Q: What does RPBE give for Ge dangling bond with two Ge and one O back bonds near the Ge(001)/HfO2 interface (0.4 Å into the Ge from interface 2, the lower (001) face of Ge against HfO2, total charge 0, reaction: Ge• + H2O → Ge-OH + H) (remark: one path at one site in one model; the released atom ends up bonded, not free; may include a change elsewhere in the stack; the climb out of an intermediate well exceeds this barrier; more than one step, with one saddle converged; not checked against measurements)?
A: The reverse barrier is 0.21 eV.